{"compound": "MgFeRhPt", "space_group": "F-43m", "method": "PET-OMat-S (machine-learned potential)", "atomic volume [Å3/atom]": 14.5}
{"compound": "InSiTe3", "space_group": "P-31m", "method": "vdW-DF3-opt1", "atomic volume [Å3/atom]": 30.7}
{"compound": "Yb2AgAuIn4", "space_group": "Amm2", "method": "r2SCAN+SOC", "atomic volume [Å3/atom]": 23.1}
{"compound": "Cu3AsSe4", "space_group": "Pmn21", "method": "PBEsol", "atomic volume [Å3/atom]": 20.9}